DFT results

formula; space group; system; functional; remark; result
isolated slab with 8 metal-atom layers built from bulk ferroelectric Pca21 HfO2 in the (101) orientation; -; polar axis c, with 3 HCl taken up on each face per 36 Å² cell; r2SCAN+rVV10; "not checked against measurements; it may have no barrier to the lower form; only metastable"; "effective CN in cation plane 1, counted from the surface toward which the polarization points 6.2; effective CN in cation plane 2, counted from the surface toward which the polarization points 6.6; effective CN in cation plane 3, counted from the surface toward which the polarization points 6.3; effective CN in cation plane 4, counted from the surface toward which the polarization points 6.5; effective CN in cation plane 5, counted from the surface toward which the polarization points 6.7; effective CN in cation plane 6, counted from the surface toward which the polarization points 6.3"
diamond cubic Si; Fd-3m; complex formed by a substitutional gallium impurity and a substitutional aluminum impurity, net spin 1 μB at charge -1 and 0 μB at charge -2; DD-r2SCAN; the pair isn't bound at some charges; "(−1/−2) CTL above the VBM 0.94 eV; (−1/−2) CTL below the CBM 0.21 eV"
a shorted capacitor of polar (Pca21) Hf0.5Zr0.5O2 (001) between O-ended RuO2(100) electrodes; -; 8 cation planes thick, ordered alloy, rutile RuO2 strained to fit the film, abrupt single-domain model, polarization counted from cubic fluorite, with 1 O removed for each outermost cation at its top interface; TASK on r2SCAN+rVV10 geometries; "not checked against measurements; an electrode reconstructed; sensitive to spin"; difference in electron barrier height averaged over both contacts (upward minus downward polarisation) 1.03 eV
Ti2AlN; P63/mmc; Cr on Ti's site; RPBE on r2SCAN geometries; not checked against measurements; heat of solution of chromium (references: bulk Cr and bulk Ti) 1.73 eV